First-principles data

When gaseous PhCOOH⁺ (doublet, cation of: benzoic acid) is calculated with ωB97X-D3(BJ), the shortest C-O bond length is 1.201 Å, the longest C-O bond length is 1.333 Å, the O-H bond length is 0.974 Å, the shortest C-C bond length is 1.372 Å, the longest C-C bond length is 1.511 Å and the C-H bond length is 1.093 Å.
We ran ωB97X-D3(BJ) on gaseous 4-MeOC6H4NH2⁺ (doublet, cation of: 4-methoxyaniline) and found that its shortest C-O bond length is 1.314 Å and its longest C-O bond length is 1.441 Å.